Simulation summary

aqueous cleavage of the Si-N bond of Si(NH2)3-NHSiH3 (a cluster model of silicon nitride) by water (helped by acetic acid), 3 further explicit waters, etchant at 1 mol/L, associative path; B3LYP-D4/C-PCM (remark: this method missed its lab check; ωB97M-V's Si-N barriers are far below those from measured etch rates); ΔG(lower → upper point) at T = 25 °C using the barrier-determining pair from ωB97M-V 24.0 kJ mol⁻¹